DFT results

Compound & Space group & Theory & Result \\
\hline
Li2CoH4 & I4/mmm & r2SCAN & volume 7.1 Å³/atom \\
LaAlN$_2$ & P2$_1$/c, no. 14 & r2SCAN & energy of formation -1.54 eV/atom \\
Ra$_3$SnO$_4$(O$_2$) & Pmmm, no. 47 & HSE06 & computed band gap 2.43 eV \\
LuOBr & P4/nmm, no. 129 & vdW-DF3-opt2 & density 7.69 g/cm³; energy above competing phases 20 meV/atom \\